At the r2SCAN meta-GGA level, Ba4Ag3Zn (No. 25) shows a real dielectric function ε_1(633 nm) of -6.3 and an imaginary permittivity ε″ at 633 nm of 7.2. According to r2SCAN meta-GGA, Sr2CaSi2 (No. 71) has a real dielectric function ε_1(633 nm) of 14 and an imaginary permittivity ε″ at 633 nm of 19. At the r2SCAN+rVV10 level, AuIn4S3 (Pmmn) shows a real dielectric function ε_1(633 nm) of 7.5 and an imaginary permittivity ε″ at 633 nm of 9.5. At the r2SCAN meta-GGA level, CoInSb (No. 216) shows a real dielectric function ε_1(633 nm) of 7.5 and an imaginary permittivity ε″ at 633 nm of 24. At the r2SCAN meta-GGA level, ScZrAu2Ga2 (No. 187) shows a real dielectric function ε_1(633 nm) of 4.5 and an imaginary permittivity ε″ at 633 nm of 20. At the r2SCAN meta-GGA level, HfZr2Ni (No. 63) shows a real dielectric function ε_1(633 nm) of -4.5 and an imaginary permittivity ε″ at 633 nm of 24. According to r2SCAN meta-GGA, LaPd4CuIn2 (R-3m) has a real dielectric function ε_1(633 nm) of -6.9 and an imaginary permittivity ε″ at 633 nm of 10. According to r2SCAN+rVV10, Ag4GeSb3Te8 (No. 166) has a real dielectric function ε_1(633 nm) of 23 and an imaginary permittivity ε″ at 633 nm of 49. At the r2SCAN+rVV10 level, Ag2SnSbSe4 (I4/mmm) shows a real dielectric function ε_1(633 nm) of -5.0 and an imaginary permittivity ε″ at 633 nm of 19. According to r2SCAN meta-GGA, Sc3Cu9Ga2 (Immm) has a real dielectric function ε_1(633 nm) of -11 and an imaginary permittivity ε″ at 633 nm of 13. According to r2SCAN meta-GGA, Na2RaSn (No. 59) has a real dielectric function ε_1(633 nm) of -0.17 and an imaginary permittivity ε″ at 633 nm of 18. According to r2SCAN meta-GGA, Ni3Rh2 (No. 71) has a real dielectric function ε_1(633 nm) of -17 and an imaginary permittivity ε″ at 633 nm of 31. At the r2SCAN meta-GGA level, Ca8PdAu2 (No. 12) shows a real dielectric function ε_1(633 nm) of -7.7 and an imaginary permittivity ε″ at 633 nm of 9.3. According to r2SCAN meta-GGA, Y3Pd2In4 (P-6) has a real dielectric function ε_1(633 nm) of 3.0 and an imaginary permittivity ε″ at 633 nm of 20. According to r2SCAN meta-GGA, CuAgAu (No. 12) has a real dielectric function ε_1(633 nm) of -12 and an imaginary permittivity ε″ at 633 nm of 4.9. At the r2SCAN meta-GGA level, Ni3Ge2 (No. 63) shows a real dielectric function ε_1(633 nm) of -0.53 and an imaginary permittivity ε″ at 633 nm of 20. At the r2SCAN meta-GGA level, Ca2Pd3AgGe4 (P-4m2) shows a real dielectric function ε_1(633 nm) of -12 and an imaginary permittivity ε″ at 633 nm of 9.5. At the r2SCAN meta-GGA level, SrRhAlSi2 (I-4m2) shows a real dielectric function ε_1(633 nm) of 5.3 and an imaginary permittivity ε″ at 633 nm of 18. At the r2SCAN meta-GGA level, Zr3CuC (Cmcm) shows a real dielectric function ε_1(633 nm) of -5.2 and an imaginary permittivity ε″ at 633 nm of 14. At the r2SCAN+rVV10 level, Zr3SbS8 (No. 166) shows a real dielectric function ε_1(633 nm) of 11 and an imaginary permittivity ε″ at 633 nm of 5.4. According to r2SCAN meta-GGA, Nb2VRh9 (No. 123) has a real dielectric function ε_1(633 nm) of 1.3 and an imaginary permittivity ε″ at 633 nm of 49. According to r2SCAN meta-GGA, Zr3TaC4 (No. 65) has a real dielectric function ε_1(633 nm) of 9.8 and an imaginary permittivity ε″ at 633 nm of 10. According to r2SCAN meta-GGA, Y2PdCu (P21/m) has a real dielectric function ε_1(633 nm) of -5.5 and an imaginary permittivity ε″ at 633 nm of 12. According to r2SCAN+U, Sr3CuFe2O9 (No. 164) has a real dielectric function ε_1(633 nm) of 1.2 and an imaginary permittivity ε″ at 633 nm of 4.0.